With PBE, we obtain for AuSrSi₃ (space group I4mm) an E_f of -0.4 eV atom⁻¹.